{"formula": "C13H6F3I2N", "sg": "P212121", "case": "at a pressure of 6 GPa", "xc": "mTASK", "theoretical band gap [eV]": 2.36}